formula & space group & case & theory & remark & result \\
\hline
orthorhombic Sn$_{2}$SrTe$_{3}$ & Immm & (010) slab, film 9.6 angstroms in thickness & HSE & - & calculated minimum direct band gap 1.256 eV \\
Ti5NbRu6 & Immm & (001) surface, 13.0 Å film & r²SCAN & - & nearest-neighbor distance averaged over all atoms 2.605 Å; vertical distance between the film's topmost and bottommost nuclei 11.07 Å; closest atom–atom distance 2.512 Å \\
monoclinic indium orthoniobate & - & - & r²SCAN0 & - & calculated widest band gap in the vicinity of the Fermi level 5.934 eV; calculated HOMO-LUMO energy gap ΔE$_{HL}$ 5.934 eV \\
Zn$_{4}$Cu$_{4}$Ca & - & (101)-oriented slab, roughly 11 angstroms thick, using the ordered phase's crystallographic axes, outermost copper atoms replaced by gold & r²SCAN & - & work function 4.30 eV \\
monoclinic ordered PbS$_{0.4}$Se$_{0.2}$Te$_{0.4}$ & C2 & point defect As$_{S}$ (site 1 of 2), site fraction 1/6 & SOGGA11 & - & calculated HOMO-LUMO energy gap ΔE$_{HL}$ 0.000 eV \\
triclinic ordered AgAlSTe$_{0.5}$Se$_{0.5}$ & P1 & - & rMS-RPBEl & - & hole effective mass (harmonic mean over directions) 0.497 m₀; energy of mixing ΔE$_{mix}$ (reference states: AgAlSTe and AgAlSSe, both in space group Cc) 3.830 meV per atom \\
orthorhombic Al$_{6}$Mn & - & point defect Cr$_{Mn}$, site fraction 1/4 & PBEsol+DMFT & - & largest long-lived d-shell local moment in the paramagnetic state 0.361 μB; largest instantaneous d-electron local moment 1.955 μB \\
orthorhombic SnCdKCs & Amm2 & neutral point defect K$_{i}$, relative to the pure elements, supercell of 32 atoms & PET-OMat-S (machine-learned potential) & - & formation energy 0.72 eV \\
cubic Zn$_{3}$BaP$_{3}$ & Pm$\bar{3}$n & point defect Cd$_{Zn}$, site fraction 1/12 & GGA-PBEsol & - & ΔE$_{sub}$ 0.58 eV \\
rhombohedral Cu$_{4}$Pd$_{3}$ & R$\bar{3}$ & - & r²SCAN & doubtful: the average over energy may be far from the value at the Fermi level itself, and can even change the other way & average DOS within approximately ±0.4 eV of the Fermi level 0.516 states/eV per atom \\
orthorhombic Zn$_{3}$AgRh$_{2}$ & Cmmm & (010) slab, film 12.7 angstroms in thickness & HSE & - & average DOS within approximately ±0.2 eV of the Fermi level 0.187 states/eV per atom \\
IrRh3 & I4/mmm & (100) surface, 3.8 Å film & HSE & - & work function 4.94 eV \\